DFT results

| Crystal | Symmetry | Case | Theory | Isotropic ¹⁷O hyperfine coupling a [MHz] | Axial ¹⁷O hyperfine coupling b (A∥ = a + 2b) [MHz] | Net spin on the atom (in its Voronoi cell) [electrons] |
|---|---|---|---|---|---|---|
| α-Al2O3 | R-3c | Pb on Al's site, charge 0, spin 1/2, about C3 symmetry, nucleus: O with 4 Al at 1.81 to 2.01 Å, 4.21 Å from the atom with the most spin, mean of 3 alike | PBEsol on HSE06 geometries | -6.96 | -1.71 | 0.011 |